Calculated properties

formula & space group & method & result \\
\hline
Li2NbSbSe6 & R-3 & DFT (PBE) & electronic DOS in a window of about ±0.2 eV centered on the Fermi energy 0.609 states/eV per atom; elastic tensor component C$_{11}$ 46.09 GPa; elastic tensor component C$_{12}$ 15.85 GPa; elastic tensor component C$_{13}$ 21.99 GPa; elastic tensor component C$_{33}$ 35.98 GPa; elastic tensor component C$_{44}$ -24.27 GPa \\
Ta & Fm-3m & revPBE & electronic DOS in a window of about ±0.2 eV centered on the Fermi energy 1.237 states/eV per atom; ⟨v$_{F}$⟩ 5.440 10⁵ m/s \\